First-principles data

## monoclinic BiFeTe (space group P2$_{1}$/c)
hybrid DFT (HSE06) results
computed band gap: 0.70 eV

## monoclinic Ti$_{2}$Al$_{2}$O$_{7}$ (space group C2/c)
HSE12 results
computed band gap: 5.79 eV

## IrPd (space group I41/amd), on the lattice of IrNi
HISS results
computed band gap: 0.00 eV

## PbSeS (space group P4/mbm)
DFT (PBEsol) results
computed band gap: 0.00 eV